{"formula": "CaMg2I6", "sg": "C2/m", "case": "sheet, 2 layers", "xc": "PBE+D3", "calculated band gap [eV]": 3.6}